- lithiophilite (LiMnPO4), under uniaxial strain of +1.5% in the [001] direction: GGA-PBEsol (remark: not the ground state) electron effective mass 4.30 m0
- ordered InSe0.25S0.75 in Pm, #6: GGA-PBE (remark: doubtful: it relaxed to a cell whose proportions differ from the given one's by over 8%) calculated bandgap 1.38 eV